Within r²SCAN, an H atom (neighbours Ga at 1.74 Å (which has 4 O), Zn at 1.79 Å (4 O); nearest O at 2.45 and 2.48 Å) at an O vacancy holding one H (charge 0; as H on metal; the missing O was bonded to 2 In and 1 Zn; nearest metals In at 2.0 Å, In at 2.0 Å, Zn at 2.2 Å, Ga at 2.9 Å and Ga at 3.0 Å) in InGaZnO4 in the amorphous state (remark: a learned potential made the glass; it may ionize in a larger cell; this form is never the stable one in HSE06) is found to have a net s spin on the atom (in its PAW sphere) of 0.021 electrons.
An O atom (neighbours Ga at 1.91 Å (which has 5 O), Ga at 1.98 Å (4 O), Ga at 1.99 Å (6 O), Zn at 2.31 Å (5 O); 2.92 Å from the defect) at an O vacancy holding one H (charge 0; as H on metal; the missing O was bonded to 2 Ga; nearest metals Ga at 1.7 Å, Ga at 2.1 Å, Ga at 2.7 Å, Zn at 2.8 Å and Zn at 3.1 Å) in a-InGaZnO (In:Ga:Zn = 1:4:1) was studied in r²SCAN (remark: a learned potential made the glass; it may ionize in a larger cell; this form is never the stable one in HSE06), where its net s spin on the atom (in its PAW sphere) equals 0.006 electrons and its net p spin on the atom (in its PAW sphere) equals 0.050 electrons.
Within HSE06 on r2SCAN geometries, a Ga atom (neighbours O at 1.83, 1.85, 1.93, 1.99 and 2.18 Å; nearest metal Zn at 2.94 Å; 4.87 Å from the defect) at an O vacancy holding one H (charge 0; as H on metal; the missing O was bonded to 3 Ga; nearest metals Ga at 1.9 Å, Ga at 2.0 Å, Ga at 2.4 Å, Zn at 2.9 Å and Zn at 3.4 Å) in amorphous oxide of Ga and Zn in the atomic ratio 1:1 (remark: a learned potential made the glass; it may ionize in a larger cell; this form is never the stable one in HSE06) is found to have a net s spin on the atom (in its PAW sphere) of 0.003 electrons, a net p spin on the atom (in its PAW sphere) of 0.001 electrons and a net d spin on the atom (in its PAW sphere) of 0.000 electrons.
Within r²SCAN, an H atom (neighbours Ga at 1.56 Å (which has 3 O), Zn at 1.98 Å (4 O); nearest O at 2.17 and 2.59 Å) at an O vacancy holding one H (charge 0; as H on metal; the missing O was bonded to 1 In, 2 Ga and 1 Zn; nearest metals Zn at 1.7 Å, Ga at 1.9 Å, Ga at 2.3 Å, In at 2.7 Å and Ga at 3.2 Å) in amorphous In-Ga-Zn oxide (In:Ga:Zn = 1:3:6) (remark: a learned potential made the glass; it may ionize in a larger cell; this form is never the stable one in HSE06) is found to have a net s spin on the atom (in its PAW sphere) of 0.003 electrons.
A Zn atom (neighbours O at 1.86 and 1.89 Å; nearest metal Ga at 2.79 Å; 1.39 Å from the defect) at an O vacancy with one H 3.9 Å away (charge 0; as H on metal; the missing O was bonded to 2 Ga and 1 Zn; the metals nearest to the vacant site are Zn at 1.4 Å, Ga at 1.9 Å, Ga at 2.3 Å, Zn at 3.1 Å and Zn at 3.7 Å) in a-InGaZnO (In:Ga:Zn = 1:3:2) was studied in HSE06 on r2SCAN geometries (remark: a learned potential made the glass; this form is never the stable one in HSE06), where its net s spin on the atom (in its PAW sphere) equals 0.043 electrons, its net p spin on the atom (in its PAW sphere) equals 0.057 electrons and its net d spin on the atom (in its PAW sphere) equals 0.016 electrons.
An H atom (neighbours Ga at 1.73 Å (which has 3 O), In at 1.91 Å (3 O); nearest O at 2.58 and 2.66 Å) at an O vacancy holding one H (charge 0; as H on metal; the missing O was bonded to 2 In and 1 Ga; nearest metals In at 1.7 Å, Ga at 2.0 Å, In at 2.2 Å, Zn at 3.8 Å and In at 3.9 Å) in a-InGaZnO (In:Ga:Zn = 2:1:1) was studied in HSE06 on r2SCAN geometries (remark: a learned potential made the glass; it may ionize in a larger cell; this form is never the stable one in HSE06), where its net s spin on the atom (in its PAW sphere) equals 0.055 electrons.
Within r²SCAN, a Zn atom (neighbours O at 2.00, 2.03, 2.13, 2.18 and 2.23 Å; nearest metal Zn at 2.59 Å; 1.83 Å from the defect) at an O vacancy with one H 2.7 Å away (charge 0; as H on metal; the missing O was bonded to 1 In and 3 Zn; the metals nearest to the vacant site are Zn at 1.8 Å, Zn at 1.9 Å, Zn at 1.9 Å, In at 2.6 Å and In at 2.9 Å) in amorphous oxide of In and Zn in the atomic ratio 1:2 (remark: a learned potential made the glass; it may ionize in a larger cell; this form is never the stable one in HSE06) is found to have a net s spin on the atom (in its PAW sphere) of 0.006 electrons, a net p spin on the atom (in its PAW sphere) of 0.009 electrons and a net d spin on the atom (in its PAW sphere) of 0.014 electrons.